Calculated properties

Task: estimate the HSE06 ΔSCF on r2SCAN geometries result for an In atom (with a share of the trapped electrons; neighbours O at 2.06, 2.20, 2.27 and 2.54 Å; nearest metal In at 2.88 Å; 1.86 Å from the defect) at an O vacancy (charge 0; the missing O was bonded to 3 In; nearest metals In at 1.9 Å, In at 2.0 Å, In at 2.1 Å, Zn at 2.9 Å and Ga at 3.4 Å) in a-InGaZnO$_4$ cooled at a rate of 3 × 10¹² K/s (remark: not checked against measurements; a learned potential made the glass).
Answer: In 3d binding energy relative to the average for indium in the defect-free film -0.22 eV

Q: What does HSE06 ΔSCF on r2SCAN geometries give for an In atom (neighbours O at 2.07, 2.07, 2.13, 2.17 and 2.20 Å; nearest metal In at 3.13 Å) in amorphous In-Ga-Zn oxide (In:Ga:Zn = 10:1:1) (defect-free, quenched sample 2) (remark: not checked against measurements; a learned potential made the glass)?
A: The In 3d binding energy relative to the average for indium in the defect-free film is 0.26 eV.

Q: What does LAK ΔSCF on r2SCAN geometries give for an In atom (with a share of the trapped electrons; neighbours O at 2.07, 2.16 and 2.28 Å; nearest metal In at 3.08 Å; 2.8 Å from the defect) at an O vacancy holding one H (charge -1; as H on metal; the missing O was bonded to 3 In and 1 Zn; nearest metals Zn at 1.8 Å, In at 2.2 Å, In at 2.7 Å, In at 2.8 Å and In at 3.4 Å) in amorphous oxide with a metal composition of In:Ga:Zn = 2:1:1 (remark: not checked against measurements; a learned potential made the glass; it may ionize in a larger cell; metals trap two of the electrons, and in HSE06 such forms are almost never as stable as charge +1; without the cell's charged background, about 0.2 eV higher per unit of positive charge)?
A: The In 3d binding energy relative to the average for indium in the defect-free film is -0.62 eV.

Task: estimate the HSE06 ΔSCF on r2SCAN geometries result for Zn on In's site in bixbyite In2O3 (Ia-3) (charge -1, on the In site with 6 O at 2.18 Å, atom: In with 6 O at 2.14 to 2.24 Å, 3.3 Å from the defect) (remark: such values missed their lab check, which had only other elements).
Answer: In 3d XPS chemical shift vs. the equivalent site in the defect-free crystal -0.45 eV and In 3d binding energy minus its site-averaged value in the defect-free lattice -0.43 eV

Task: estimate the r2SCAN ΔSCF result for an In atom (with a share of the trapped electrons; neighbours O at 2.15, 2.15, 2.17 and 2.20 Å; nearest metal Zn at 2.73 Å; 1.88 Å from the defect) at an O vacancy (charge 0; the missing O was bonded to 1 In, 1 Ga and 2 Zn; nearest metals Zn at 1.5 Å, Ga at 1.7 Å, In at 1.9 Å, Zn at 2.6 Å and Zn at 3.6 Å) in amorphous oxide with a metal composition of In:Ga:Zn = 2:1:2 (remark: not checked against measurements; a learned potential made the glass).
Answer: In 3d binding energy relative to the average for indium in the defect-free film -0.18 eV

Q: What does HSE06 ΔSCF on r2SCAN geometries give for an In atom (neighbours O at 2.00, 2.06, 2.14, 2.16 and 2.40 Å; nearest metal In at 3.04 Å; 2.34 Å from the defect) at an O vacancy (charge +2; the missing O was bonded to 1 In, 1 Ga and 2 Zn; nearest metals In at 2.3 Å, Zn at 2.4 Å, Zn at 2.5 Å, Ga at 3.1 Å and Zn at 3.2 Å) in amorphous In-Ga-Zn oxide (In:Ga:Zn = 4:1:1) (remark: not checked against measurements; a learned potential made the glass; includes a lasting rearrangement of the glass; without the cell's charged background, about 0.2 eV higher per unit of positive charge)?
A: The In 3d binding energy relative to the average for indium in the defect-free film is 0.21 eV.